Computed values

At the HSE03 level, hexagonal diamond Si (space group P63/mmc, hexagonal) shows a calculated smallest direct gap of 1.486 eV. Experimentally, Si (phase not stated) has a smallest direct gap of 3.4 eV (4 K).
At the DFT (LDA) level, Al2AsN (space group P4/mmm, tetragonal) ([100] axis strained by -4.5%, remaining dimensions unchanged) shows a calculated band gap of 0.0 eV.
At the r²SCAN+D3(BJ) level, α-BeCl2 shows a calculated band gap of 7.1 eV.
According to DFT-PBE, tin silicide (SnSi7) (space group Pm, monoclinic) (+1.5% (100) biaxial strain) has a longest distance from Si to its first shell of neighbours of 2.599 Å and a strain normal to the (100) plane of -0.457 %.
At the SCAN level, scandium niobium oxide (ScNbO4) (space group Cmmm, orthorhombic) ([100], [001] shear strain component = +1.2%) shows a hole mass (harmonic mean over directions) of 2.026 m_e, an energy relative to the unstrained cell of 0.719 meV/atom and a shear stress of 1.641 GPa.
At the PBE+D3(BJ) level, NbWS2Se2 (space group P3m1, trigonal) (+1% (0001) biaxial strain) shows a lattice constant a of 3.317 Å, a lattice constant c of 12.30 Å, a density of 7.066 g/cm³, a mean distance to the nearest neighbour of 2.484 Å, a shortest distance from Nb to its first shell of neighbours of 2.450 Å and a longest distance from Nb to its first shell of neighbours of 2.588 Å.
At the PET-OMat-S (machine-learned potential) level, CoCu2 intermetallic (space group P-3m1, trigonal) (at the lattice parameters of PtCu2) shows a lowest optical phonon at the zone centre (negative if imaginary) of 92.79 cm⁻¹.
According to DFT-PBE, titanium iridium silicide (Ti3IrSi4) (space group Pm, monoclinic) has an energy of formation of -0.6 eV per atom.